Compound	Case	Functional	Si-Si distance (bond to the leaving group) [Å]	Magnitude of the imaginary frequency [cm-1]	Si-O distance (forming bond) [Å]	Angle between the forming bond and the bond to the leaving group [degrees]
third transition state in the aqueous oxidation of the Si-Si bond of SiH(SiH3)F-SiH3 (a cluster model of silicon) by HO2⁻	3 further explicit waters, etchant at 1 mol/L, multistep oxidation; at this point: Si-O forms and Si-O breaks	B3LYP-D4/C-PCM	2.337	32	2.872	45